Simulation summary

| crystal | space group | case | theory | remark | result |
|---|---|---|---|---|---|
| ZrSi<sub>5</sub>N<sub>8</sub> | I-4 | Bi-on-Si substitution (BiSi) (site 1 of 2), 1/10 substitution | mBJ | doubtful | net spin magnetization integrated over the cell 1 μB |
| ε-indium monoselenide | - | Pb-on-In substitution (PbIn) (site 2 of 2), 1-in-16 doping, with +1.5% equibiaxial strain parallel to (0001) | PBE+D3(BJ) | doubtful: the moment doesn't fit the electron count, so bands are partly filled on this k-mesh | net spin magnetization integrated over the cell 0.733 μB; maximum local spin moment 0.067 μB |
| La2Ti2O7 | Cmc21 | Fe substituting for Ti (site 2 of 2), 1 in 8 | DFT (PBEsol) | - | net spin magnetization integrated over the cell 4 μB; maximum local spin moment 2.744 μB |
| ordered Cd<sub>0.25</sub>Zn<sub>0.75</sub>S | P-43m | Bi-on-Cd substitution (BiCd), 1/4 substitution | DFT (PBEsol) | doubtful: the moment doesn't fit the electron count, so bands are partly filled on this k-mesh | net spin magnetization integrated over the cell 0.751 μB; maximum local spin moment 0.147 μB |